DFT results

Q: What does PBE give for rutile hafnium dioxide (space group P4₂/mnm)?
A: The calculated energy band gap is 3.90 eV.
As measured, HfO2 (phase not stated) has a band gap of 5.6 eV (approximate, gate dielectric).

Q: What does AM05 give for Ga₄AlP₅ (space group R3m)?
A: The calculated energy band gap is 1.50 eV.

Q: What does HSE06@PBE give for a cinnabar-type cadmium(II) telluride(10-10) slab (17.0 Å thick film)?
A: The calculated energy band gap is 1.19 eV.
In experiments on bulk CdTe (F-43m), the band gap is 1.45 eV (298 K).

Task: estimate the PBE result for MgScIn5HfO12 (space group C2).
Answer: calculated energy band gap 1.57 eV

Task: estimate the PBE+D3(BJ) result for a 2D sheet of CuSnO₂ (space group P4mm) (2-layer).
Answer: calculated energy band gap 0.00 eV

Q: What does HSE06 give for a (001)-oriented film of sodium hexafluoroarsenate(V) (thickness ≈ 8 Å, indices referred to the ordered cell, H substituted for the outermost F)?
A: The calculated energy band gap is 7.52 eV.

Task: estimate the PBEsol result for EuGe2-type calcium disilicide (space group P-3m1).
Answer: calculated energy band gap 0.00 eV
When CaSi2 (Cc type, tetragonal) is measured, the band gap is 0 eV (a metal, no gap).

Q: What does PBEsol give for a Na₂Au(101) slab (space group I4/mcm) (8.8 Å thick film)?
A: The calculated energy band gap is 0.00 eV.